Q: What does hybrid DFT (HSE06) give for IrSnCuS₄(101) surface (space group Imma) (terminated by half a plane of Sn over Cu, from the bulk band edges)?
A: The electron affinity is 3.9 eV.

Task: estimate the r2SCAN+rVV10 result for AuLaSe₂(001) surface (space group Pbcm) (terminated by half a plane of AuSe over LaSe, from the bulk band edges).
Answer: electron affinity 4.4 eV

Task: estimate the hybrid DFT (HSE06) result for the (100) surface of Cs3AlP2 (space group P21/c) (ending in Cs over Cs and P, from the bulk band edges).
Answer: electron affinity 0.5 eV

Task: estimate the DFT (r2SCAN) result for monoclinic WNb₁₂O₃₃(001) surface (terminated by half a plane of O over O and Nb, from the bulk band edges).
Answer: electron affinity 5.3 eV

Task: estimate the r2SCAN+rVV10 result for chalcopyrite SnCdP₂(101) surface (terminated by half a plane of P over Cd, P and Sn, from the bulk band edges).
Answer: electron affinity 4.1 eV
In the lab, SnCdP2 (chalcopyrite, I-42d) shows an electron affinity of 4.41 eV.

Task: estimate the hybrid DFT (HSE06) result for the (0001) surface of Bi2(SO4)3 (space group R-3) (ending in Bi over 3 O, from the bulk band edges).
Answer: electron affinity 2.4 eV

Task: estimate the r2SCAN+U result for NaFe(SO₄)F·2H₂O(101) surface (space group P2₁/m) (terminated by 2 H over 2 H, 2 O, O and NaS, from the bulk band edges).
Answer: electron affinity 1.0 eV

Q: What does DFT (r2SCAN) give for InTb₃S₆(010) surface (space group Pnnm) (terminated by half a plane of In over S, from the bulk band edges) (remark: 4f levels left out)?
A: The electron affinity is 5.1 eV.